Calculated properties

We ran r²SCAN+rVV10 on a 2-atom W cluster on W(110), with half a layer of O in threefold hollows (2×1) (putative global minimum, including any reaction with the surface) (remark: it reacts with the surface, and a lower structure may well be missing) and found that its shortest W-W bond length in the cluster is 2.83 Å, its min. distance to a surface oxygen atom is 1.83 Å, its net atomic charge summed over the cluster, Bader method is 2.09 e, its net spin magnetisation of the cluster by Hirshfeld partitioning is 0.0 μB and its energy to detach the cluster from the support with its shape held frozen (positive if bound) is 11.29 eV. When a Si monovacancy in zinc-blende Si$_{0.5}$Ge$_{0.5}$ (F$\bar{4}$3m) (an ordered alloy, charge +1, spin 1/2, about C3v symmetry, nucleus: Ge with 3 Si at 2.40 to 2.42 Å, 3.78 Å from the atom with the most spin, mean of 3 alike) is calculated with PBEsol on HSE06 geometries (remark: sensitive to the k-mesh), the site spin magnetisation (Voronoi-cell integration) is 0.038 electrons. When the aqueous reaction HCl + Ge(OH)3(OGeF3) → GeF3Cl + Ge(OH)4 (undissociated molecules at 1 mol/L in pure water, no explicit solvent) is calculated with r²SCAN-D4/SMD//B3LYP-D4 (remark: checked against only a few measurements), the reaction Gibbs energy Δ$_r$G at 25 °C is -22.2 kJ mol⁻¹. When the reaction Si-O + H2O → Si-OH + H-O of one molecule with one Si-O bond in amorphous organosilicate dielectric (SiCOH) averaging 0.33 methyl groups per silicon atom (simulated as Si$_{30}$C$_{10}$O$_{55}$H$_{30}$) (a single 1.64 Å bond, picked for its low TS energy, between the attacked Si (bound to 3 O, 1 C) and the leaving O (bound to 2 Si, bond angle 124°)) is calculated with rev-vdW-DF2 on r²SCAN+rVV10 geometries (remark: the same calculation in r2SCAN+rVV10 missed its lab check on reaction energies; the glass is a bond-switching model), the energy of reaction from the separated gas molecule and glass, negative when energetically favored is -0.14 eV. We ran r²SCAN-D4//ωB97X-D3(BJ) on the reaction Mg(OH)$_2$(g) → Mg(OH)(g) + OH(g) (remark: not checked against measurements) and found that its bond dissociation energy at 0 K is 4.46 eV. When the fcc Cu Σ3(112)[1$\bar{1}$0] symmetric tilt GB with N solute (interstitial dopant, areal concentration 1.6×10¹⁸ m⁻²) is calculated with r²SCAN + Landauer transport (remark: this method missed its lab check on pure metals' clean boundaries; may not be converged), the impurity-induced excess boundary resistance (resistance × area) is 0.258 fΩ m², the resistance–area product (RA) is 0.363 fΩ m², the mean electron reflectivity is 29.0 % and the Landauer conductance per unit area is 0.7998 ×10¹⁵ S/m². We ran RPBE//rev-vdW-DF2 on adsorbed SiHCl on Ni–Si-terminated NiSi(010) (lattice constants ordered b < a < c) (remark: the same calculation in rev-vdW-DF2 missed its lab check) and found that its formation energy w.r.t. SiH$_4$(g) + HCl(g) + H$_2$(g) is -1.46 eV. We ran LDA on Ga-substituted wurtzite ZnO (cation-site fraction 8.33%) with compensating cation vacancies (cation-site fraction 4.17%) (stress-free, Zn$_{42}$Ga$_4$O$_{48}$ SQS supercell, one configuration) (remark: the same calculation in r2SCAN+rVV10 missed its lab check) and found that its ε$_∞$ perpendicular to c is 4.83 and its ion-clamped dielectric constant parallel to c is 4.90. We ran r²SCAN with semicore states on a Ga atom (bonded to 4 O at 1.83 to 1.92 Å) (the lower in coupling of 2 such) in amorphous Ga-Zn-O with Ga:Zn = 1:1 (quenched structure 2, no defects) (remark: such values missed their lab check; a learned potential made the glass) and found that its ⁷¹Ga quadrupole coupling constant (C_Q) is -7.4 MHz. When an O vacancy near the interface of orthorhombic Hf$_{0.5}$Zr$_{0.5}$O$_2$(100) on amorphous SiO$_2$ (o-Hf$_{0.5}$Zr$_{0.5}$O$_2$, 4.5 Å from interface 1, 2×Hf + 1×Zr coordination) is calculated with TASK (remark: one site in one model; shallow levels aren't counted), the most stable charge state for E$_F$ at the valence band maximum of orthorhombic Hf$_{0.5}$Zr$_{0.5}$O$_2$ is 2 e and the favored charge state at E$_F$ = E$_C$ of orthorhombic Hf$_{0.5}$Zr$_{0.5}$O$_2$ is 0.00 e. We ran LAK on an O vacancy in a stack of monoclinic ZrO2(010) between TiN(001) electrodes with 5.5 more O per nm² (4.4 Å from the electrode's outer plane at interface 1, in the monoclinic ZrO2, at a site bonded to 4 Zr, 9.2×10¹³ per cm²) (remark: one site in one model; only metastable here; not checked against measurements) and found that its E$_{form}$ (E$_F$ = electrode Fermi level, μ referenced to molecular O$_2$) is 6.14 eV, its scavenging reaction energy, this site's O to an inner N site of the electrode with the N pushed interface-ward or into the interface, negative if favorable is 5.45 eV, its O scavenging energy, site to pre-existing electrode N vacancy (negative if favorable) is 1.41 eV and its ΔE(O: this site → nearer interface), negative if favorable is 4.28 eV. We ran transition-state theory on rev-vdW-DF2//r²SCAN+rVV10 on MoCl5 adsorbed on a full inhibitor layer of pyrrole (bound by pyrrole → C4H4N* + ½ H2; 4.6 per nm²) on bare Mo(110) (1.54 nm² cell, gas at 10 Pa) (remark: not checked against measurements; each molecule is taken to wait as the bound ion; the adsorbed precursor is ionized, so this holds only at about one per cell; with estimated vibrations) and found that its log10 of the equilibrium fractional coverage of the molecular (non-dissociated) precursor state at 400 °C, ignoring its reactions is -0.3. We ran RPBE on r²SCAN geometries on the (110) antiphase boundary in cubic NiAl (Pm$\bar{3}$m) (fault vector 1/2[1$\bar{1}$1], laterally relaxed away from the ideal geometry, at 3% compression along the fault normal, work against the constant normal stress included) (remark: the same calculation in r2SCAN missed its lab check) and found that its fault energy per unit area is 541 mJ/m². When a defect pair of a Ga monovacancy and B on the Ga site in GaN (net magnetization 2 μB (q = +1), 3 μB (q = 0)) is calculated with DD-r²SCAN (remark: the same atoms are lower as another defect; may be a broken-symmetry spin state; the spin is unsure; such values missed their lab check), the structural relaxation energy of the q = +1 state from the atomic positions of the q = 0 state is 0.60 eV, the S$_{HR}$ in charge state +1, from the geometry of charge state 0 is 15, the ħΩ (charge +1, +1/0 configuration coordinate) is 34 meV, the structural relaxation energy of the q = 0 state from the atomic positions of the q = +1 state is 0.45 eV, the S$_{HR}$ in charge state 0, from the geometry of charge state +1 is 11 and the ħΩ (charge 0, +1/0 configuration coordinate) is 32 meV. When C doping on the O site in an amorphous HfO$_2$ capacitor stack with Ru(0001) electrodes on both sides (interface 1, 1.3 Å from the electrode's outermost plane, site bonded to 3 Hf and 1 Ru, 10.5×10¹³ /cm²) is calculated with LAK (remark: one site in one model; the defect moves or rebonds away from this site; includes another atom's leaving its site; includes a wider rearrangement of the stack; only its sign was checked against measurements), the change in electron barrier height, ΔΦ$_B$,n (positive = higher EWF) is 0.11 eV. We ran r²SCAN+rVV10 on the band of the bend of NH bonded to N and two Ru (the lower in wavenumber of 2 such; one mode per cell) at the reacting site after the step N2H4 → NHNH2* + H* (N2H4 dissociates at a bond to H) on clean Ru(0001) surface (computational cell 1.0 nm² in area) (remark: such values missed their lab check in r2SCAN+rVV10; the product may have lower forms) and found that its harmonic frequency is 700 1/cm and its ν̃_harm with H replaced by ²H is 532 1/cm.